First-principles data

compound & space group & expt. & theory & result \\
\hline
tetragonal O$_{6}$TaTiV & P4$_{2}$nm & - & r2SCAN+U & calculated E$_{gap}$ 1.34 eV \\
crednerite (CuMnO$_{2}$) & - & density 5.46 g/cm³ (crednerite, calculated from X-ray cell) & r2SCAN meta-GGA & crystallographic density D$_{x}$ 5.46 g cm⁻³; energy relative to competing phases -9 meV/atom; cohesive energy 4.72 eV/atom \\
rhombohedral IrRu$_{3}$Te$_{8}$ & R-3 & - & r2SCAN meta-GGA & crystallographic density D$_{x}$ 9.41 g cm⁻³; energy relative to competing phases 20 meV/atom; cohesive energy 4.05 eV/atom; Fermi-level density of states 0.28 per eV per atom \\
rock salt CdS & - & CdS (P63mc): density 4.87 g/cm³, cohesive energy 2.85 eV per atom (Born-Haber cycle) & r2SCAN+rVV10 & crystallographic density D$_{x}$ 6.00 g cm⁻³; energy relative to competing phases 38 meV/atom; cohesive energy 2.95 eV/atom \\
monoclinic Cu$_{2}$S$_{4}$ScY & P2$_{1}$/m & - & r2SCAN meta-GGA & crystallographic density D$_{x}$ 4.15 g cm⁻³; energy relative to competing phases 19 meV/atom; cohesive energy 5.00 eV/atom \\
orthorhombic Si$_{8}$TcW$_{3}$ & Cmcm & - & r2SCAN meta-GGA & E$_{f}$ -0.33 eV/atom \\
trigonal N$_{2}$NiO$_{6}$ & P3$_{2}$21 & - & r2SCAN+U+rVV10 & net magnetic moment μ 0.00 Bohr magnetons per atom \\
PdCu2Be3 & P-3m1 & - & r2SCAN meta-GGA & net magnetic moment μ 0.00 Bohr magnetons per atom \\
K12Ti11RuS30 & P1 & - & r2SCANh & volume 24.1 Å^3/atom \\
rhombohedral InNbO$_{3}$(11-20) & R3m & - & r2SCAN meta-GGA & ionization potential (IP) 4.30 eV \\
Mn7(As3O6)2(OH)8 & R-3 & - & r2SCAN+U+rVV10 & bulk modulus K 25 GPa \\
spinel Na$_{2}$O$_{4}$W & - & - & HSE06 hybrid DFT & calculated min. direct gap 6.76 eV; bandgap calculated with spin–orbit coupling (SOC) 6.75 eV \\